According to PBEsol, a pseudomorphic Pt overlayer on Ir(110) (remark: the same calculation in r2SCAN+rVV10 missed its lab check on wetting; the program warned about an electronic state) has an adsorption energy per atom of the first monolayer, free-atom reference (positive = exothermic) of 6.97 eV.
At the rev-vdW-DF2 level, a pseudomorphic Ni film on fcc Co(100) (remark: the same calculation in r2SCAN+rVV10 missed its lab check on wetting; the program warned about an electronic state) shows an adsorption energy per atom of the first monolayer, free-atom reference (positive = exothermic) of 5.03 eV.